[RPBE] Cl solute at a Σ17 [001](410) symmetric tilt GB in fcc Cu, area per solute atom of 0.79 nm² (remark: the same calculation in r2SCAN missed its lab check): segregation energy at the most stable site, relative to a substitutional site in bulk Cu (negative = favorable segregation) = -1.10 eV